Computed values

With r2SCAN meta-GGA, we obtain for wolframite InNbO4 an average lattice thermal conductivity κL at 300 K without isotope scattering (Boltzmann transport equation, r2SCAN) of 9.78 W m-1 K-1 and a four-phonon contribution to the total scattering rate of heat-carrying phonons at 300 K (BTE, r2SCAN) of 4 %.

With r2SCAN meta-GGA, we obtain for Na2Ge3P3 (C2/m) an average lattice thermal conductivity κL at 300 K without isotope scattering (Boltzmann transport equation, r2SCAN) of 1.64 W m-1 K-1 and a four-phonon contribution to the total scattering rate of heat-carrying phonons at 300 K (BTE, r2SCAN) of 20 %.

With r2SCAN meta-GGA, we obtain for PbB2O3F2 (P31m) an average lattice thermal conductivity κL at 300 K without isotope scattering (Boltzmann transport equation, r2SCAN) of 9.33 W m-1 K-1 and a four-phonon contribution to the total scattering rate of heat-carrying phonons at 300 K (BTE, r2SCAN) of 12 %.

Calculations on Bi2Ga3Te6 (P-3m1) (temperature: 300) with r²SCAN+rVV10 yield an average lattice thermal conductivity κL at 300 K without isotope scattering (Boltzmann transport equation, r2SCAN) of 3.51 W m-1 K-1, a four-phonon contribution to the total scattering rate of heat-carrying phonons at 300 K (BTE, r2SCAN) of 11 % and a phonon MFP at 50% of cumulative κL at 300 K from the Boltzmann transport equation with r2SCAN of 38.5 nm.

With r2SCAN meta-GGA, we obtain for Ba4Ti3O10 (Fmm2) an average lattice thermal conductivity κL at 300 K without isotope scattering (Boltzmann transport equation, r2SCAN) of 3.48 W m-1 K-1 and a four-phonon contribution to the total scattering rate of heat-carrying phonons at 300 K (BTE, r2SCAN) of 7 %.

With r2SCAN meta-GGA, we obtain for AlTaO4 (C2/m) an average lattice thermal conductivity κL at 300 K without isotope scattering (Boltzmann transport equation, r2SCAN) of 17.84 W m-1 K-1 and a four-phonon contribution to the total scattering rate of heat-carrying phonons at 300 K (BTE, r2SCAN) of 3 %.

With r2SCAN meta-GGA, we obtain for delafossite CuAlO2 (R-3m) (temperature: 300, grain: 20) an average lattice thermal conductivity κL at 300 K without isotope scattering (Boltzmann transport equation, r2SCAN) of 61.71 W m-1 K-1, a r2SCAN BTE mode-averaged phonon linewidth normalized by frequency at 300 K of 1.8 %, a relative coherence contribution to the lattice thermal conductivity at 300 K (BTE, r2SCAN) of 0.0 % and a four-phonon contribution to the total scattering rate of heat-carrying phonons at 300 K (BTE, r2SCAN) of 10 %.

Calculations on Ra2IBrF2 (P21/m) with r2SCAN meta-GGA yield an average lattice thermal conductivity κL at 300 K without isotope scattering (Boltzmann transport equation, r2SCAN) of 1.01 W m-1 K-1 and a four-phonon contribution to the total scattering rate of heat-carrying phonons at 300 K (BTE, r2SCAN) of 14 %.

Calculations on TmPtOS2Cl (P-3m1) (temperature: 300) with r²SCAN+rVV10 yield an average lattice thermal conductivity κL at 300 K without isotope scattering (Boltzmann transport equation, r2SCAN) of 43.17 W m-1 K-1, a four-phonon contribution to the total scattering rate of heat-carrying phonons at 300 K (BTE, r2SCAN) of 4 % and a phonon MFP at 50% of cumulative κL at 300 K from the Boltzmann transport equation with r2SCAN of 152.7 nm.

With r2SCAN meta-GGA, we obtain for TiSnO4 (P2/c) an average lattice thermal conductivity κL at 300 K without isotope scattering (Boltzmann transport equation, r2SCAN) of 11.84 W m-1 K-1 and a four-phonon contribution to the total scattering rate of heat-carrying phonons at 300 K (BTE, r2SCAN) of 4 %.

Calculations on LuBi2O4I (P4/mmm) with r2SCAN meta-GGA yield an average lattice thermal conductivity κL at 300 K without isotope scattering (Boltzmann transport equation, r2SCAN) of 4.80 W m-1 K-1 and a four-phonon contribution to the total scattering rate of heat-carrying phonons at 300 K (BTE, r2SCAN) of 11 %.

Calculations on RaCeN2 (P63/mmc) with r2SCAN meta-GGA yield an average lattice thermal conductivity κL at 300 K without isotope scattering (Boltzmann transport equation, r2SCAN) of 1.99 W m-1 K-1 and a four-phonon contribution to the total scattering rate of heat-carrying phonons at 300 K (BTE, r2SCAN) of 13 %.

Calculations on CeThN2Te (Cmmm) with r2SCAN meta-GGA yield an average lattice thermal conductivity κL at 300 K without isotope scattering (Boltzmann transport equation, r2SCAN) of 6.33 W m-1 K-1 and a four-phonon contribution to the total scattering rate of heat-carrying phonons at 300 K (BTE, r2SCAN) of 10 %.

With r2SCAN meta-GGA, we obtain for Sr2ScSbO6 (P21/c) an average lattice thermal conductivity κL at 300 K without isotope scattering (Boltzmann transport equation, r2SCAN) of 3.44 W m-1 K-1 and a four-phonon contribution to the total scattering rate of heat-carrying phonons at 300 K (BTE, r2SCAN) of 13 %.

Calculations on CoSbS (P213) with r2SCAN meta-GGA yield an average lattice thermal conductivity κL at 300 K without isotope scattering (Boltzmann transport equation, r2SCAN) of 14.84 W m-1 K-1 and a four-phonon contribution to the total scattering rate of heat-carrying phonons at 300 K (BTE, r2SCAN) of 3 %.

With r2SCAN meta-GGA, we obtain for Ca2ScSbO6 (P21/c) an average lattice thermal conductivity κL at 300 K without isotope scattering (Boltzmann transport equation, r2SCAN) of 6.96 W m-1 K-1 and a four-phonon contribution to the total scattering rate of heat-carrying phonons at 300 K (BTE, r2SCAN) of 9 %.

Calculations on arsenopyrite-type FeAsTe with r2SCAN meta-GGA yield an average lattice thermal conductivity κL at 300 K without isotope scattering (Boltzmann transport equation, r2SCAN) of 18.39 W m-1 K-1 and a four-phonon contribution to the total scattering rate of heat-carrying phonons at 300 K (BTE, r2SCAN) of 2 %.

Calculations on MgTa2O6 (P42/mnm) (temperature: 300) with r2SCAN meta-GGA yield an average lattice thermal conductivity κL at 300 K without isotope scattering (Boltzmann transport equation, r2SCAN) of 6.06 W m-1 K-1, a four-phonon contribution to the total scattering rate of heat-carrying phonons at 300 K (BTE, r2SCAN) of 15 % and a phonon MFP at 50% of cumulative κL at 300 K from the Boltzmann transport equation with r2SCAN of 20.3 nm.

Calculations on ZnO2 (Pa-3) with r2SCAN meta-GGA yield an average lattice thermal conductivity κL at 300 K without isotope scattering (Boltzmann transport equation, r2SCAN) of 13.15 W m-1 K-1 and a four-phonon contribution to the total scattering rate of heat-carrying phonons at 300 K (BTE, r2SCAN) of 6 %.